Computed values

ordered Sc0.75In0.25N in R-3m, [1-100] axis strained uniaxially by +3.6% / GGA-PBEsol / hole conductivity effective mass (directional harmonic mean) 0.393 m_e
lead zirconate in P4mm, -1.5% equibiaxial strain in (001) / HSE06@PBE / calculated E_gap 3.21 eV
Ge1 Si3 Ti2 V2 in Pmm2, [001] axis strained uniaxially by +3% / GGA-PBEsol / lattice constant a 3.402 Å / b-axis length 4.246 Å / cell parameter along the c axis 7.633 Å / density ρ 5.339 g/cm³ / average nearest-neighbour interatomic distance 2.519 Å / shortest Ti nearest-neighbour distance 2.564 Å
FeSi-type RuSi in P213 / GGA-PBE / density ρ 8.088 g/cm³ / average nearest-neighbour interatomic distance 2.393 Å / lattice constant a 4.734 Å / Ru-site bond length averaged over the 7 nearest neighbours 2.544 Å [measured: density 8.25 g/cm³ (FeSi type), a = 4.707 Å (B20)]
O6 Re1 W1 in P4/mmm / revPBE / Debye characteristic temperature from elastic data 585.1 K
PtPdSi2 in Pmc21 / GGA-PBE / average volume per atom 15.2 Å3/atom
corundum-type chromia, external pressure of 5 GPa / GGA-PBE / magnetization M 0.00 μ_B/atom
wurtzite aluminum nitride, sheared by +3.6% between the [0001] and [1-100] axes / r2SCAN+D3(BJ)-ATM / calculated lowest direct bandgap 4.876 eV [measured: unstrained AlN (2H, P63mc): band gap 6.2 eV (300 K)]
t-tellurium, [11-20] axis strained uniaxially by -1.6% / GGA-PBEsol / lattice constant a 4.292 Å / cell parameter along the c axis 5.978 Å / density ρ 6.735 g/cm³ / average nearest-neighbour interatomic distance 2.905 Å / shortest Te nearest-neighbour distance 2.904 Å / maximum distance from Te to its first-shell neighbors 2.908 Å [measured: unstrained Te (hexagonal, P3121): a = 4.457, c = 5.927 Å; unstrained Te (hexagonal-rhombohedral, P3121): density 6.24 g/cm³ (293 K)]
Bi2 Y1 in Cmce / SevenNet-0 (machine-learned potential) / formation energy per atom -0.60 eV/atom
B1 In1 Si1 in P63/mmc / GGA-PBE / near-Fermi-level density of states (DOS, window half-width ≈ 0.2 eV) 0.236 states/eV per atom
Cr2 Cs2 F9 Rb1 in P63/mmc / r²SCAN / magnetization M 0.00 μ_B/atom
Mg2 O3 Zn1 in P3m1, -1.6% equibiaxial strain in (0001) / mBJ / calculated E_gap 3.78 eV
Ta3Ti3C4 in P3m1 / GGA-PBE (remark: doubtful: it includes the strain energy of another functional's geometry) / formation energy per atom -0.56 eV/atom
Ag1 In1 in P3m1, uniaxial ε_[0001] = +1.6%, ε_⊥ = 0 / GGA-PBEsol (remark: doubtful) / near-Fermi-level density of states (DOS, window half-width ≈ 0.2 eV) 0.322 states/eV per atom
As1 Na1 Zn1 in P4/nmm / HSEsol / calculated E_gap 1.20 eV